Simulation summary

With r2SCAN, we obtain for neutral v_Sr in Sr3MgP in No. 221 (simulation box of 40 atoms) an average outward displacement of the defect's nearest neighbors of 0.039 Å and a maximum change in position of a host atom of 0.247 Å.
Calculations on the (100) surface of Sc5GeTe4 in I4/m (4.6 Å film) with PBEsol yield a density of electronic states g(E) within roughly 0.2 eV on either side of the Fermi level of 0.815 states/eV per atom.
With PBEsol, we obtain for the (100) Ir3Zn surface in No. 139 (5.7 Å thin film) a density of electronic states g(E) within roughly 0.2 eV on either side of the Fermi level of 1.091 states/eV per atom.
Calculations on the (100) Ti2Ag surface in No. 139 (7.3 Å thin film) with r2SCAN yield a vacuum work function of 3.46 eV.
Calculations on NiCu2 in No. 164 with r2SCAN yield a density of electronic states g(E) within roughly 0.2 eV on either side of the Fermi level of 0.567 states/eV per atom and a ⟨vF⟩ of 5.004 10⁵ m/s.
With PBEsol, we obtain for neutral v_Fe (site 4 of 4) in Fe7Co in No. 166 (32-atom host supercell, Co-rich regime) a formation enthalpy of 2.50 eV.
Calculations on the (100) surface of CdHg4Se3Te2 in Imm2 (8.9 Å film) with HSEsol yield a VBM depth below vacuum of 5.68 eV.
With r2SCAN, we obtain for S_O in MgLa2YO in No. 123 (1 in every 6 substituted) a lattice parameter a of 5.280 Å, a c-axis length of 4.793 Å, a mean distance between the dopant and its 6 nearest neighbours of 2.726 Å and a per-atom volume change ΔV/V0 of 4.653 %.